r²SCAN+rVV10 with HSE06 band edges run on Fm-3m PbSe(100) on R-3m BaSiF6(10-10) finished: valence band step from the substrate to the film = 5.92 eV, conduction band step from the substrate to the film = -4.08 eV